Crystal	Space group	System	Functional	Remark	Result
IrPdO4	Cmmm	+1.5% biaxial strain in the (001) plane	DFT-PBEsol	doubtful	strain energy 4.806 meV atom⁻¹; average in-plane normal stress (+ tensile, − compressive) 4.526 GPa
CdZnS<sub>2</sub>	#156	biaxially strained by +1% in the (0001) plane	MACE-MPA-0 (machine-learned potential)	-	strain energy 1.490 meV atom⁻¹; average in-plane normal stress (+ tensile, − compressive) 1.018 GPa
rhombohedral potassium niobate	#160	biaxially strained by +0.5% in the (10-10) plane	PET-OMat-S (machine-learned potential)	-	strain energy -0.122 meV atom⁻¹; average in-plane normal stress (+ tensile, − compressive) -0.018 GPa
B3 beryllium selenide	-	biaxially strained by -1.6% in the (110) plane	DFT (LDA)	-	strain energy 5.309 meV atom⁻¹; average in-plane normal stress (+ tensile, − compressive) -3.135 GPa
Ag<sub>2</sub>TeI<sub>4</sub>	#87	biaxially strained by +0.8% in the (100) plane	GFN1-xTB (tight binding)	-	strain energy 0.453 meV atom⁻¹; average in-plane normal stress (+ tensile, − compressive) 0.245 GPa
ZnMoN<sub>2</sub>	#186	biaxially strained by +3% in the (10-10) plane	hybrid DFT (HSE06)	-	strain energy 33.64 meV atom⁻¹; average in-plane normal stress (+ tensile, − compressive) 16.32 GPa
Ga<sub>5</sub>Al<sub>3</sub>TeSe<sub>7</sub>	#156	biaxially strained by -0.75% in the (0001) plane	PET-OMat-S+D3(BJ) (machine-learned potential)	-	strain energy 0.941 meV atom⁻¹; average in-plane normal stress (+ tensile, − compressive) -0.815 GPa
SrMg<sub>2</sub>N<sub>2</sub>	#164	biaxially strained by +1% in the (0001) plane	vdW-DF	-	strain energy 1.744 meV atom⁻¹; average in-plane normal stress (+ tensile, − compressive) 1.800 GPa
CrIr3	Pm-3m	+1% uniaxial strain along [111]	MACE-MPA-0 (machine-learned potential)	-	strain energy 2.649 meV atom⁻¹; uniaxial stress σ (positive in tension) 5.998 GPa
BeGaAlSe<sub>4</sub>	#82	biaxially strained by -0.8% in the (001) plane	r²SCAN+D3(BJ)	-	strain energy 0.767 meV atom⁻¹; average in-plane normal stress (+ tensile, − compressive) -0.705 GPa
ZrSiC<sub>2</sub>	#156	(0001) plane strained biaxially by +2.4%, remaining dimensions unchanged	AM05	-	strain energy 15.98 meV atom⁻¹; average in-plane normal stress (+ tensile, − compressive) 7.938 GPa
rock-salt indium arsenide	-	(001) plane strained biaxially by +2%, remaining dimensions unchanged	GFN1-xTB (tight binding)	-	strain energy 13.43 meV atom⁻¹; average in-plane normal stress (+ tensile, − compressive) 5.068 GPa
La3YS6	P3m1	-0.5% biaxial strain in the (11-20) plane	DFT-PBEsol	-	strain energy 0.248 meV atom⁻¹; average in-plane normal stress (+ tensile, − compressive) -0.324 GPa
SrZnCdF6	P312	+2% biaxial strain in the (0001) plane	AM05	-	strain energy 2.968 meV atom⁻¹; average in-plane normal stress (+ tensile, − compressive) 1.564 GPa
β-copper(I) tetraiodomercurate(II)	#121	under uniaxial strain of -1.5% in the [001] direction	DFT (LDA)	-	strain energy 0.372 meV atom⁻¹; uniaxial stress σ (positive in tension) -0.255 GPa
AuIn<sub>3</sub>As<sub>2</sub>Te<sub>2</sub>	#115	applied [110]–[001] shear of +6.75%	DFT-PBEsol	-	strain energy 11.28 meV atom⁻¹; τ 1.732 GPa
MgGa<sub>2</sub>SiN<sub>4</sub>	#121	biaxially strained by +3% in the (001) plane	PET-MAD-S 1.6 (machine-learned potential)	-	strain energy 13.49 meV atom⁻¹; average in-plane normal stress (+ tensile, − compressive) 6.350 GPa
tristrontium aluminate (Sr<sub>3</sub>Al<sub>2</sub>O<sub>6</sub>)	#139	biaxially strained by -0.8% in the (001) plane	PET-OMAD-S+D3(BJ) (machine-learned potential)	-	strain energy 1.686 meV atom⁻¹; average in-plane normal stress (+ tensile, − compressive) -2.766 GPa
cesium hexachloroantimonate (CsSbCl<sub>6</sub>)	#148	biaxially strained by -2.4% in the (0001) plane	PET-OMat-S (machine-learned potential)	-	strain energy 0.999 meV atom⁻¹; average in-plane normal stress (+ tensile, − compressive) -0.208 GPa
CdHfN2	R-3m	-0.8% biaxial strain in the (0001) plane	r²SCAN+SOC	-	strain energy 2.339 meV atom⁻¹; average in-plane normal stress (+ tensile, − compressive) -3.739 GPa
PdCoO<sub>2</sub> delafossite	-	uniaxially strained by +1.5% along [0001], zero transverse strain	DFT-PBEsol	-	strain energy 3.870 meV atom⁻¹; uniaxial stress σ (positive in tension) 8.117 GPa
C15 ZrCo<sub>2</sub>	#227	uniaxially strained by +1.6% along [001], zero transverse strain	EAM (force field)	-	strain energy 2.442 meV atom⁻¹; uniaxial stress σ (positive in tension) 3.467 GPa
magnesium oxide (MgO)	-	under uniaxial strain of -2% in the [001] direction	LAK	-	strain energy 2.485 meV atom⁻¹; uniaxial stress σ (positive in tension) -6.287 GPa
zircon lutetium orthovanadate	-	biaxially strained by +2.4% in the (001) plane	SevenNet-0+D3(BJ) (machine-learned potential)	-	strain energy 10.89 meV atom⁻¹; average in-plane normal stress (+ tensile, − compressive) 5.402 GPa